Calculated properties

crystal & space group & system & method & remark & ionisation energy [eV] \\
\hline
Rb2LiAlH6(110) surface & Fm-3m, cubic & t_film = 8.4 Å & LDA & - & 4.2 \\
In4S3Se3 & C2 & (100) surface, 19.6 Å film & HSEsol & - & 6.4 \\
BaSrPBr(11-20) surface & R3m, rhombohedral & t_film = 6.8 Å & r²SCAN & - & 3.1 \\
Na2TiO3 & - & film with its surfaces parallel to the (001) planes, t ≈ 8 Å, outermost Na atoms replaced with Ag & r²SCAN & - & 6.3 \\
ordered Hg0.2Zn0.8S0.4Te0.6(11-20) surface & R3m, rhombohedral & t_film = 6.2 Å & LDA & - & 5.5 \\
Al2Se3 & P3m1, trigonal & atomically thin sheet, 1-layer-thick film & r2SCAN+D3(BJ) & doubtful & 6.8 \\
ordered HfS0.2Se1.6Te0.2 & Cm, monoclinic & atomically thin sheet, 2L & LDA & - & 5.6 \\
CaHOAt(010) surface & C2/m, monoclinic & t_film = 8.3 Å & PBEsol & - & 5.6 \\
LiBa2AlS4(001) surface & P21/m, monoclinic & t_film = 15.6 Å & PBEsol & - & 4.1 \\
ScBiO4 & P2/c & (001) surface, 5.3 Å film & HISS & - & 8.8 \\
Ba2CaAg2S4(010) surface & C2/m, monoclinic & t_film = 4.0 Å & vdW-DF-C09 & - & 3.6 \\
AgSbS2 & P2/c & (001) surface, 10.8 Å film & SCAN & - & 5.6 \\
Cs2AgCl(001) surface & Cmcm, orthorhombic & t_film = 9.8 Å & AM05 & - & 1.4 \\
HgZnS2 & - & (100) film, about 10 Å thick (on the ordered crystal's own axes), with Te for the outermost S & HISS+SOC & - & 6.2 \\
Si(100) surface & P21/m, monoclinic & slab thickness 14.2 Å, H-passivated & TASK & - & 5.1 \\
SnSSe & C2/c & sheet, 1 layer & r2SCAN+rVV10 & - & 6.6 \\
Bi2Sb4S3Te6 & Cm, monoclinic & atomically thin sheet, 2L & HLE16 & doubtful & 6.4 \\
WMoO6 & Pm & sheet, 2 layers & SG4 & doubtful & 7.6 \\
Sr2Cu2HfSe5(010) surface & C2/m, monoclinic & t_film = 4.0 Å & r²SCAN & - & 5.2 \\
Pb2CdS3(001) surface & Cmcm, orthorhombic & t_film = 5.8 Å & PBEsol & - & 4.6 \\
CdZn2Se3(010) surface & Cc, monoclinic & t_film = 12.3 Å & mBEEF & - & 6.1 \\
BeCu2Br4(100) surface & I-42m, tetragonal & t_film = 11.2 Å & HSE06 & - & 6.9 \\
Tl2SeBr6(101) surface & I4/m, tetragonal & t_film = 5.9 Å & LDA & - & 6.9 \\
KIrF6 & R-3m & (11-20) surface, 11.4 Å film & r2SCAN+rVV10 & - & 7.4 \\
ordered In0.2Al0.8As0.4Sb0.6(010) surface & Cm, monoclinic & t_film = 8.5 Å & HSE12 & - & 5.5 \\
Ag2CdSiSeTe3 & Cm & (010) surface, 17.5 Å film & TASK & - & 5.4 \\
PdN2O6 & P21/c & sheet, 1 layer & HSE06 & - & 8.3 \\
Sn3S4Se2 & - & atomically thin sheet & SCAN & - & 6.5 \\
MoTlOI4 & C2, monoclinic & atomically thin sheet, 1-layer-thick film & HISS & not the ground state & 6.6 \\
ordered InP0.8Sb0.2 & - & film with its surfaces parallel to the (010) planes, ~11 Å slab cut parallel to {110} of the cubic parent structure, with As occupying the outermost P sites & LDA & - & 4.7 \\
In2GaP2As(010) surface & Cm, monoclinic & t_film = 4.1 Å & r2SCAN+D3(BJ)-ATM & - & 5.5 \\
HfZr2SiC4(11-20) surface & P3m1, trigonal & t_film = 3.4 Å & vdW-DF2 & - & 4.3 \\